Simulation summary

crystal, space group, system, method, remark, result
AlGa3As4, Cm, "(010) surface, 4.0 Å film", HSE06@PBE, -, ionization energy 5.97 eV
Cs2O6BrCl (010), Cm, 9.6 Å slab, PBEsol, -, ionization energy 6.52 eV
epsilon-indium(II) selenide, -, "substitutional Bi impurity at the Se site (BiSe) (site 1 of 2), 6.25% Bi-doped", LDA, doubtful, net spin moment of the cell 0.333 μB; largest spin moment on one atom 0.044 μB
PdTaNbS6, -, "neutral S vacancy (VS) (site 5 of 6) in a sheet, 27 atoms per supercell", PBE, -, density of states within about 0.4 eV of the Fermi level 0.264 states/eV per atom
Ga2Al3P2As3, R3m, "(11-20) surface, 5.9 Å film", PBEsol, -, ionization energy 5.36 eV
B2NP, Cm, "neutral P vacancy (VP) (site 2 of 3), 36 atoms per supercell", r²SCANh, -, computed widest gap near the Fermi level 1.171 eV; computed gap between filled and empty levels 1.171 eV; net spin moment of the cell 1 μB; largest spin moment on one atom 0.332 μB
TiCoSi, Pnma, "(100) surface, 12.2 Å film", r²SCAN, -, computed band gap 0.00 eV
Ru2CuAl, Pmn2_1, "substitutional Ge impurity at the Al site (GeAl), 25% Ge-doped", LDA, -, density of states within about 0.4 eV of the Fermi level 0.968 states/eV per atom
SnSSe, P3m1, "2D sheet, N = 4 layers", r²SCAN+D3(BJ), doubtful, electron affinity 5.56 eV
BaSrTiSnO6, Pmm2, -, LDA, -, volume 12.6 Å³/atom
BaPtSi3, I4mm, -, r²SCAN+SOC, -, density of states within about 0.4 eV of the Fermi level 0.312 states/eV per atom
ordered CdS0.5Se0.5, P3m1, -, PBE0@PBE, -, computed smallest direct gap 2.359 eV
Mg2PdZn (110), P4/mmm, 9.1 Å slab, PBEsol, -, surface energy 1.07 J/m2
ordered Ge0.75Si0.25, P3m1, "neutral O interstitial defect (O(i)), 32-atom cell, Si-rich growth conditions", PBEsol, -, formation energy -2.05 eV
In4B2As5P, P1, -, r²SCAN, doubtful: it includes the strain energy of another functional's geometry, formation energy -0.13 eV/atom
NiTiCl6, R3, -, PBE, -, largest spin moment on one atom 1.446 μB